Calculated properties

With PBEsol ΔSCF on r²SCAN+rVV10 geometries, we obtain for a surface Ni atom (bonded to 6 Si, and to Co of the adsorbate; 1.4 Å below the adsorbate-free surface's top heavy atom) beside intact adsorbed CoCp(CO)2 on bare (010) surface of NiSi (space group Pnma, b < a and b < c) (coverage 0.89 per nm²) (remark: its lab check passed, but had no case like this; the thin slab distorts; the surface is metastable, as it has a lower form; partly dissociated, with a bond stretched by over 18%; a bond of the surface opens) a nickel 2p3/2 core-electron binding energy shift (ΔCEBE) from the same level in the substrate of -0.27 eV.